With r2SCAN+rVV10, we obtain for CsRuCuAs$_2$ in I$\bar{4}$m2 a magnetic moment per atom of 0.00 μB/atom.